Formula & Space group & System & Functional & Result \\
\hline
MgZn$_3$Se$_4$ & #115 & fixed MgZn$_3$S$_4$ cell & GW (G0W0 from HSE06) & theoretical min. direct gap 3.920 eV \\
SrAg$_2$Te$_2$ & #164 & - & DFT-HSE06 & volume per atom 29.6 Å^3/atom \\